* In-Ga-Zn oxide (amorphous, 5:1:3 metal atomic ratio), O atom (bonded to 3 In and 1 Zn; 3.92 Å from the defect) at interstitial H (charge +1; as a hydroxyl; nearest metals Zn at 2.4 Å, In at 2.5 Å, In at 2.8 Å, In at 3.0 Å and In at 3.1 Å): r2SCAN (remark: not checked against measurements; a learned potential made the glass; without the cell's charged background, about 0.2 eV higher per unit of positive charge; with the core hole its sign may differ) O 1s binding energy shift without final-state effects, relative to the O average in the defect-free film -0.15 eV, change in the atom's initial-state O 1s binding energy on introducing the defect 0.22 eV